Calculated properties

crystal & space group & experiment & method & result \\
\hline
C14H15BrN2O4 & P21 & - & r2SCAN+rVV10 shifted to the HSE06 gap & long-wavelength limit of the optical refractive index n∞ 1.69; clamped-ion dielectric permittivity ε(∞) 2.85; n(589 nm) 1.72; optical anisotropy Δn in the long-wavelength limit 0.147; birefringence (λ = 589 nm) 0.163; Abbe coefficient 32 \\
LaGa3(BO3)4 & R32 & - & r2SCAN shifted to the HSE06 gap & long-wavelength limit of the optical refractive index n∞ 1.78; clamped-ion dielectric permittivity ε(∞) 3.17; n(589 nm) 1.80; optical anisotropy Δn in the long-wavelength limit 0.062; birefringence (λ = 589 nm) 0.065; Abbe coefficient 66 \\
AlGaMgO₄ & P4₁22 & - & r2SCAN shifted to the HSE06 gap & long-wavelength limit of the optical refractive index n∞ 1.74; clamped-ion dielectric permittivity ε(∞) 3.04; n(589 nm) 1.76; optical anisotropy Δn in the long-wavelength limit 0.001; birefringence (λ = 589 nm) 0.001; Abbe coefficient 60 \\
Ca₂Fe₂Si₅O₁₅H & P1̄ & refractive index 1.752 (babingtonite, single crystal, at 589 nm, greatest principal value) & r2SCAN+U shifted to the HSE06 gap & long-wavelength limit of the optical refractive index n∞ 1.73; clamped-ion dielectric permittivity ε(∞) 3.01; n(589 nm) 1.76; optical anisotropy Δn in the long-wavelength limit 0.028; birefringence (λ = 589 nm) 0.047; direct absorption onset at α = 1 μm⁻¹ 1.57 eV \\
Pb₃Se₂S & Immm & - & r2SCAN+rVV10 shifted to the HSE06 gap & long-wavelength limit of the optical refractive index n∞ 3.97; clamped-ion dielectric permittivity ε(∞) 15.8; n(589 nm) 5.03; optical anisotropy Δn in the long-wavelength limit 0.012; birefringence (λ = 589 nm) 0.084; direct absorption onset at α = 1 μm⁻¹ 0.93 eV \\
PtRb₂I₄Br₂ & I4/mmm & - & r2SCAN+rVV10 shifted to the HSE06 gap & long-wavelength limit of the optical refractive index n∞ 2.32; clamped-ion dielectric permittivity ε(∞) 5.40; n(589 nm) 2.92; optical anisotropy Δn in the long-wavelength limit 0.236; birefringence (λ = 589 nm) 0.532; direct absorption onset at α = 1 μm⁻¹ 1.84 eV \\
TcCd₂Na₃O₆ & C2/m & - & r2SCAN shifted to the HSE06 gap & long-wavelength limit of the optical refractive index n∞ 2.47; clamped-ion dielectric permittivity ε(∞) 6.11; optical anisotropy Δn in the long-wavelength limit 0.879; birefringence (λ = 589 nm) 2.083; direct absorption onset at α = 1 μm⁻¹ 1.71 eV; computed offset of the absorption onset above the band gap 0.09 eV \\
C₆H₂NF₅ & Cc & - & r2SCAN+rVV10 shifted to the HSE06 gap & long-wavelength limit of the optical refractive index n∞ 1.69; clamped-ion dielectric permittivity ε(∞) 2.87; n(589 nm) 1.73; optical anisotropy Δn in the long-wavelength limit 0.421; birefringence (λ = 589 nm) 0.469; Abbe coefficient 25 \\
EuSrGeSe₄ & Ama2 & - & r2SCAN+rVV10 shifted to the HSE06 gap & long-wavelength limit of the optical refractive index n∞ 2.37; clamped-ion dielectric permittivity ε(∞) 5.63; n(589 nm) 2.58; optical anisotropy Δn in the long-wavelength limit 0.104; birefringence (λ = 589 nm) 0.121; direct absorption onset at α = 1 μm⁻¹ 1.92 eV \\
C₈H₉CuF₈N₄Sb & P4/nmm & - & r2SCAN+rVV10 shifted to the HSE06 gap & long-wavelength limit of the optical refractive index n∞ 1.63; clamped-ion dielectric permittivity ε(∞) 2.67; n(589 nm) 1.66; optical anisotropy Δn in the long-wavelength limit 0.072; birefringence (λ = 589 nm) 0.072; Abbe coefficient 33 \\
Cs₃AsTe₃ & C2/m & - & r2SCAN+rVV10 shifted to the HSE06 gap & long-wavelength limit of the optical refractive index n∞ 2.22; clamped-ion dielectric permittivity ε(∞) 4.92; n(589 nm) 2.56; optical anisotropy Δn in the long-wavelength limit 0.270; birefringence (λ = 589 nm) 0.579; direct absorption onset at α = 1 μm⁻¹ 1.94 eV \\
Ba₃NI₃ & C2/m & - & r2SCAN+rVV10 shifted to the HSE06 gap & long-wavelength limit of the optical refractive index n∞ 2.03; clamped-ion dielectric permittivity ε(∞) 4.10; n(589 nm) 2.12; optical anisotropy Δn in the long-wavelength limit 0.069; birefringence (λ = 589 nm) 0.099; Abbe coefficient 14 \\
ScAuCaTe₃ & Cmcm & - & r2SCAN+rVV10 shifted to the HSE06 gap & long-wavelength limit of the optical refractive index n∞ 3.36; clamped-ion dielectric permittivity ε(∞) 11.3; n(589 nm) 4.31; optical anisotropy Δn in the long-wavelength limit 0.158; birefringence (λ = 589 nm) 1.144; direct absorption onset at α = 1 μm⁻¹ 1.01 eV \\
K2Sc2US6 & C2/m & - & r2SCAN+rVV10 shifted to the HSE06 gap & long-wavelength limit of the optical refractive index n∞ 2.16; clamped-ion dielectric permittivity ε(∞) 4.65; n(589 nm) 2.26; optical anisotropy Δn in the long-wavelength limit 0.204; birefringence (λ = 589 nm) 0.268; direct absorption onset at α = 1 μm⁻¹ 2.64 eV \\
IrK₂Te₃O₁₂ & C2/m & - & r2SCAN shifted to the HSE06 gap & long-wavelength limit of the optical refractive index n∞ 2.06; clamped-ion dielectric permittivity ε(∞) 4.24; n(589 nm) 2.22; optical anisotropy Δn in the long-wavelength limit 0.210; birefringence (λ = 589 nm) 0.404; direct absorption onset at α = 1 μm⁻¹ 1.93 eV \\
MgPb₄Se₅ & R3̄m & - & r2SCAN+rVV10 shifted to the HSE06 gap & long-wavelength limit of the optical refractive index n∞ 3.71; clamped-ion dielectric permittivity ε(∞) 13.8; n(589 nm) 4.90; optical anisotropy Δn in the long-wavelength limit 0.161; birefringence (λ = 589 nm) 0.344; direct absorption onset at α = 1 μm⁻¹ 1.54 eV \\
ZrHf₂Li₆N₆ & P3̄1m & - & r2SCAN shifted to the HSE06 gap & long-wavelength limit of the optical refractive index n∞ 2.50; clamped-ion dielectric permittivity ε(∞) 6.23; n(589 nm) 2.63; optical anisotropy Δn in the long-wavelength limit 0.262; birefringence (λ = 589 nm) 0.323; Abbe coefficient 14 \\
FrRb2Au3P2 & R-3m & - & r2SCAN+rVV10 shifted to the HSE06 gap & long-wavelength limit of the optical refractive index n∞ 2.72; clamped-ion dielectric permittivity ε(∞) 7.42; n(589 nm) 3.32; optical anisotropy Δn in the long-wavelength limit 0.209; birefringence (λ = 589 nm) 0.567; direct absorption onset at α = 1 μm⁻¹ 2.13 eV \\
RbUB₂O₆ & R3̄ & - & r2SCAN+U shifted to the HSE06 gap & long-wavelength limit of the optical refractive index n∞ 1.75; clamped-ion dielectric permittivity ε(∞) 3.07; n(589 nm) 1.78; optical anisotropy Δn in the long-wavelength limit 0.131; birefringence (λ = 589 nm) 0.144; Abbe coefficient 34 \\
Na3IrO4 & Cmmm & - & r2SCAN shifted to the HSE06 gap & long-wavelength limit of the optical refractive index n∞ 2.17; clamped-ion dielectric permittivity ε(∞) 4.71; n(589 nm) 2.37; optical anisotropy Δn in the long-wavelength limit 0.534; birefringence (λ = 589 nm) 0.754; direct absorption onset at α = 1 μm⁻¹ 2.47 eV \\
C12H13CsO9 & P-1 & - & r2SCAN+rVV10 shifted to the HSE06 gap & long-wavelength limit of the optical refractive index n∞ 1.65; clamped-ion dielectric permittivity ε(∞) 2.72; n(589 nm) 1.67; optical anisotropy Δn in the long-wavelength limit 0.050; birefringence (λ = 589 nm) 0.052; Abbe coefficient 53 \\
Cr₂YLuO₈ & F222 & - & r2SCAN+U shifted to the HSE06 gap & long-wavelength limit of the optical refractive index n∞ 2.19; clamped-ion dielectric permittivity ε(∞) 4.78; n(589 nm) 2.59; optical anisotropy Δn in the long-wavelength limit 0.162; birefringence (λ = 589 nm) 0.088; direct absorption onset at α = 1 μm⁻¹ 2.31 eV \\
MoNpTlO₆ & P3̄1c & - & r2SCAN shifted to the HSE06 gap & long-wavelength limit of the optical refractive index n∞ 2.17; clamped-ion dielectric permittivity ε(∞) 4.70; n(589 nm) 2.29; optical anisotropy Δn in the long-wavelength limit 0.245; birefringence (λ = 589 nm) 0.341; direct absorption onset at α = 1 μm⁻¹ 2.62 eV \\
AlGaSe₃ & Cc & - & r2SCAN+rVV10 shifted to the HSE06 gap & long-wavelength limit of the optical refractive index n∞ 2.51; clamped-ion dielectric permittivity ε(∞) 6.32; n(589 nm) 2.70; optical anisotropy Δn in the long-wavelength limit 0.026; birefringence (λ = 589 nm) 0.071; direct absorption onset at α = 1 μm⁻¹ 2.67 eV \\
AuLaCaSe₃ & Cmcm & - & r2SCAN+rVV10 shifted to the HSE06 gap & long-wavelength limit of the optical refractive index n∞ 2.78; clamped-ion dielectric permittivity ε(∞) 7.73; n(589 nm) 3.18; optical anisotropy Δn in the long-wavelength limit 0.052; birefringence (λ = 589 nm) 0.154; direct absorption onset at α = 1 μm⁻¹ 2.08 eV \\
RbIO₂Cl₂ & Cmcm & - & r2SCAN+rVV10 shifted to the HSE06 gap & long-wavelength limit of the optical refractive index n∞ 1.82; clamped-ion dielectric permittivity ε(∞) 3.32; n(589 nm) 1.88; optical anisotropy Δn in the long-wavelength limit 0.432; birefringence (λ = 589 nm) 0.511; Abbe coefficient 19 \\
YBaLiO₃ & Cmcm & - & r2SCAN shifted to the HSE06 gap & long-wavelength limit of the optical refractive index n∞ 1.89; clamped-ion dielectric permittivity ε(∞) 3.58; n(589 nm) 1.92; optical anisotropy Δn in the long-wavelength limit 0.044; birefringence (λ = 589 nm) 0.047; Abbe coefficient 41 \\
TmAc3P2N6 & P-3m1 & - & r2SCAN shifted to the HSE06 gap & long-wavelength limit of the optical refractive index n∞ 2.57; clamped-ion dielectric permittivity ε(∞) 6.61; n(589 nm) 2.80; optical anisotropy Δn in the long-wavelength limit 0.043; birefringence (λ = 589 nm) 0.027; direct absorption onset at α = 1 μm⁻¹ 2.29 eV \\
TbPO₄ & I4₁/amd & refractive index 1.677 (at 589 nm, in the basal plane) & r2SCAN shifted to the HSE06 gap & long-wavelength limit of the optical refractive index n∞ 1.74; clamped-ion dielectric permittivity ε(∞) 3.01; n(589 nm) 1.75; optical anisotropy Δn in the long-wavelength limit 0.074; birefringence (λ = 589 nm) 0.076; Abbe coefficient 72 \\
U₃CaNa₄N₈ & R3̄m & - & r2SCAN shifted to the HSE06 gap + spin-orbit coupling & long-wavelength limit of the optical refractive index n∞ 2.53; clamped-ion dielectric permittivity ε(∞) 6.40; n(589 nm) 2.79; optical anisotropy Δn in the long-wavelength limit 0.506; birefringence (λ = 589 nm) 0.683; direct absorption onset at α = 1 μm⁻¹ 2.31 eV \\
TiMgBi₂O₆ & R3 & - & r2SCAN shifted to the HSE06 gap + spin-orbit coupling & long-wavelength limit of the optical refractive index n∞ 2.40; clamped-ion dielectric permittivity ε(∞) 5.75; n(589 nm) 2.51; optical anisotropy Δn in the long-wavelength limit 0.107; birefringence (λ = 589 nm) 0.138; Abbe coefficient 16 \\
layered antiperovskite Li₇O₂Br₃ & I4/mmm & - & r2SCAN shifted to the HSE06 gap & long-wavelength limit of the optical refractive index n∞ 1.80; clamped-ion dielectric permittivity ε(∞) 3.24; n(589 nm) 1.83; optical anisotropy Δn in the long-wavelength limit 0.002; birefringence (λ = 589 nm) 0.002; Abbe coefficient 39 \\